DFT results

When the (11-22) surface of Li2PtSi3 in P63/mmc is calculated with DFT (r2SCAN), the WF is 4.39 eV. We ran DFT (r2SCAN) on Ti₂BN(0001) in P3̄m1 and found that its WF is 4.64 eV. We ran DFT (PBEsol) on LaTi₃NbN₅(001) in Pmmn and found that its WF is 1.65 eV. When GdPd₆Sn(110) in Fm3̄m is calculated with DFT (r2SCAN), the WF is 4.00 eV. When SrLa₇Zr₆N₁₄(31̄2̄4) in R3̄ is calculated with DFT (r2SCAN), the WF is 1.58 eV. When MgPt₂Si(101̄6) in P6₃/mmc is calculated with DFT (r2SCAN), the WF is 4.26 eV. We ran DFT (r2SCAN) on Ba₂Ru₂Cu₄As₅(105) in I4/mmm and found that its WF is 4.09 eV. We ran r2SCAN+rVV10 on Nb₃S₄(100) in Pnnm and found that its WF is 3.64 eV. We ran DFT (r2SCAN) on Nb₂WC₃(303̄2) in P6̄2m and found that its WF is 3.79 eV. When Sc₂ZrN₃(105) in Immm is calculated with DFT (r2SCAN), the WF is 1.85 eV. When Na₁₄Tl(310) in P4₂/mnm is calculated with DFT (r2SCAN), the WF is 2.74 eV. When Zn₂Al(112̄0) in P3̄m1 is calculated with DFT (r2SCAN), the WF is 4.21 eV. We ran DFT (r2SCAN) on ZrCuGe(101) in Pnma and found that its WF is 4.45 eV. We ran DFT (r2SCAN) on the (102) surface of MnFeCo in P21/m and found that its WF is 3.95 eV. When NdNiGe₃(110) in I4mm (spin-paired calculation) is calculated with DFT (r2SCAN), the WF is 4.09 eV. When Zr₂WOs₃(022̄1) in R3̄m is calculated with DFT (r2SCAN), the WF is 4.24 eV. We ran DFT (r2SCAN) on Y₂ZrN₃(101̄0) in P6₃/mmc and found that its WF is 2.83 eV. We ran DFT (r2SCAN) on Co₃NiPt₅(201) in C2 and found that its WF is 5.16 eV. When ZrGa₂Al(202̄1) in P3̄m1 is calculated with DFT (r2SCAN), the WF is 4.33 eV. We ran DFT (r2SCAN) on SrZr₂N₃(011̄1) in P3̄m1 and found that its WF is 2.30 eV. We ran DFT (r2SCAN) on MnP-type palladium monogermanide(111) in Pnma and found that its WF is 4.66 eV. When the (101̄4) facet of dizirconium carbide (Zr₂C) in R3̄m is calculated with r2SCAN+rVV10, the WF is 3.67 eV. We ran DFT (r2SCAN) on Sc₂Si₃S(010) in Cmcm and found that its WF is 5.52 eV. When B27 titanium monosilicide(211) is calculated with DFT (r2SCAN), the WF is 4.07 eV.